First-principles data

At the PET-OMAD-S (machine-learned potential) level, tetragonal PbSrTa₂O₆ (space group P4/mmm, tetragonal) (+0.75% equibiaxial strain in (110)) shows a ΔE vs. the undeformed cell of 1.228 meV atom⁻¹ and a mean in-plane stress σ_∥ (positive = tensile) of 1.929 GPa. According to GFN1-xTB (tight binding), trigonal In₅GaN₆ (space group P3m1, trigonal) (+3% (0001) biaxial strain, out-of-plane dimension fixed) has a ΔE vs. the undeformed cell of 15.40 meV atom⁻¹ and a mean in-plane stress σ_∥ (positive = tensile) of 4.658 GPa. At the PET-OMat-S (machine-learned potential) level, Al5GaN6 (space group P31m) (-4.5% uniaxial strain along [0001]) shows a ΔE vs. the undeformed cell of 21.91 meV atom⁻¹ and a longitudinal stress in uniaxial tension (+) or compression (−) of -13.42 GPa. At the Tersoff (force field) level, GeSi3 (space group Cm) (-3% biaxial strain in the (001) plane, other dimensions held) shows a ΔE vs. the undeformed cell of 28.41 meV atom⁻¹ and a mean in-plane stress σ_∥ (positive = tensile) of -7.803 GPa. According to PET-MAD-S 1.6 (machine-learned potential), trigonal Hf₃TiAl₂C₂ (space group P3m1, trigonal) (-1.5% equibiaxial strain in (10-10)) has a ΔE vs. the undeformed cell of 7.218 meV atom⁻¹ and a mean in-plane stress σ_∥ (positive = tensile) of -5.003 GPa. According to PBE+D3(BJ), tetradymite-type Sb₂SeTe₂ (+1.2% uniaxial deformation along [0001]) has a ΔE vs. the undeformed cell of 0.442 meV atom⁻¹ and a longitudinal stress in uniaxial tension (+) or compression (−) of 0.408 GPa. At the PET-OMAD-S (machine-learned potential) level, orthorhombic Hf₄ZrN₅ (space group Immm, orthorhombic) (+1.5% (001) biaxial strain, out-of-plane dimension fixed) shows a ΔE vs. the undeformed cell of 9.908 meV atom⁻¹ and a mean in-plane stress σ_∥ (positive = tensile) of 8.686 GPa. At the MACE-MPA-0 (machine-learned potential) level, rhombohedral Ni₄GeSi₃ (space group R3, rhombohedral) (-0.5% equibiaxial strain in (11-20)) shows a ΔE vs. the undeformed cell of 0.474 meV atom⁻¹ and a mean in-plane stress σ_∥ (positive = tensile) of -1.287 GPa. At the rev-vdW-DF2 level, WMoTe4 (space group P-6m2) (+1.5% biaxial strain in the (0001) plane, other dimensions held) (remark: doubtful) shows a ΔE vs. the undeformed cell of 5.291 meV atom⁻¹. At the PBE+D3(BJ) level, orthorhombic NbW₂MoSe₈ (space group Pmm2, orthorhombic) (uniaxial ε_[001] = -3.6%, ε_⊥ = 0) shows a ΔE vs. the undeformed cell of 16.73 meV atom⁻¹ and a longitudinal stress in uniaxial tension (+) or compression (−) of -7.557 GPa. According to PBEsol, tetragonal Sr₂TiSnO₆ (space group I4/m, tetragonal) (+1% (001) biaxial strain, out-of-plane dimension fixed) has a ΔE vs. the undeformed cell of 2.511 meV atom⁻¹ and a mean in-plane stress σ_∥ (positive = tensile) of 3.534 GPa. According to PET-OMat-S (machine-learned potential), tetragonal MnZn₃ (space group P4/mmm, tetragonal) (+0.8% equibiaxial strain in (001)) (remark: doubtful) has a ΔE vs. the undeformed cell of 0.911 meV atom⁻¹ and a mean in-plane stress σ_∥ (positive = tensile) of 1.338 GPa.